{"formula": "rubidium lanthanum actinium oxide Rb3LaAc2O6", "sg": "C2/m", "xc": "r2SCAN", "bulk modulus (K) [GPa]": 62.7}
{"formula": "palladium platinum fluoride PdPtF5", "sg": "C2/c", "xc": "r2SCAN", "mean Bader basin volume V_Bader of Pd [Å³]": 14.2, "mean Bader basin volume V_Bader of Pt [Å³]": 15.0, "mean Bader basin volume V_Bader of F [Å³]": 13.7}
{"formula": "K3La2SmS6", "sg": "C2/m", "xc": "r2SCAN+rVV10", "b-axis hole effective mass [mₑ]": 1.1, "hole effective mass along the a axis [mₑ]": 1.1, "out-of-plane hole effective mass (⊥ ab) [mₑ]": 3.7}
{"formula": "CoAu3Zn4", "sg": "P4/mmm", "xc": "r2SCAN", "Co 3d contribution to N(E_F) in states per eV per Co atom": 0.47, "Au 5d contribution to N(E_F) in states per eV per Au atom": 0.056, "Zn 3d contribution to N(E_F) in states per eV per Zn atom": 0.007}